rhombohedral arsenic(III) iodide (space group R-3, #148) by hybrid DFT (HSE06) -> computed band gap 2.8 eV; vs experiment: band gap = 2.54 eV (single crystal, linear extrapolation to 0 K)
orthorhombic Ag2S3 (space group Fdd2, #43) by hybrid DFT (HSE06) -> computed band gap 1.7 eV
monoclinic NiNb7S16 (space group P2/m, #10) by hybrid DFT (HSE06) -> computed band gap 0.3 eV
beta-Gd2B4O9 by hybrid DFT (HSE06) -> computed band gap 7.2 eV